When Li substituting for Au in ZrAuGe2 (P4/mmm) (1 in 8) is calculated with HSE06 hybrid DFT, the substitution energy is -0.24 eV.
We ran DFT (PBEsol) on C substituting for B in W2FeB2 (P4/mbm) (1 in 12) and found that its substitution energy is 1.97 eV.
We ran rVV10 on the point defect I_Se (site 2 of 4) in monoclinic Mo₄TaS₆Se₄ (Cm, No. 8) (1 in 8) and found that its substitution energy is 0.41 eV.
When the point defect Ge_Se (site 1 of 3) in orthorhombic Ag₃PSe₄ (Pmn2₁, No. 31) (1 in 16) is calculated with HSE06 hybrid DFT, the substitution energy is 1.59 eV.
When the point defect Cl_I (3-fold site) in monoclinic NbRb₂Br₂I₄ (C2/m, No. 12) (1 in 16) is calculated with PET-OMAD-S (machine-learned potential), the substitution energy is -0.81 eV.
When the point defect Lu_Sc (site 2 of 2) in tetragonal Sc₈GeAs₅ (I4̄, No. 82) (1 in 16) is calculated with HSE06 hybrid DFT, the substitution energy is 0.17 eV.
We ran r²SCAN+rVV10 on the point defect Ga_Pb in hexagonal ZnPbSe₂ (P6₃mc, No. 186) (1 in 8) (remark: doubtful) and found that its substitution energy is 0.70 eV.
When the point defect Zr_Sc in orthorhombic ScNaP₂S₆ (Fdd2, No. 43) (1 in 4) is calculated with r²SCAN+D3(BJ)-ATM, the substitution energy is 1.63 eV.
When the point defect Ga_Zn in hexagonal ZnHgTe₂ (P6₃mc, No. 186) (1 in 8) is calculated with DFT-LDA (remark: doubtful: it includes the strain energy of another functional's geometry), the substitution energy is 0.81 eV.
We ran PET-OMat-S (machine-learned potential) on the point defect Ag_Ge in D03 Fe₃Ge (1 in 8) and found that its substitution energy is 2.19 eV.
When the point defect Cd_V in triclinic V₂NiS₄ (P1̄, No. 2) (1 in 10) is calculated with r²SCAN+SOC (remark: doubtful: it includes the strain energy of another functional's geometry), the substitution energy is 3.16 eV.
We ran r2SCAN meta-GGA on V substituting for Hf (10-fold site) in Hf3Te2 (I4/mmm) (1 in 15) (remark: doubtful: it includes the strain energy of another functional's geometry) and found that its substitution energy is 0.74 eV.